Calculated properties

[r²SCAN] monoclinic HfO2 [P21/c], C on O's site, on the O site with 3 Hf neighbours at a mean 2.08 Å, net spin 1 μB at charge +5 and 0 μB at charge +4 (remark: it has rearranged away from the named sites; one charge is never the lowest (negative U); from an extrapolated curve; such values missed their lab check): structural relaxation energy of the q = +5 state from the atomic positions of the q = +4 state = 2.88 eV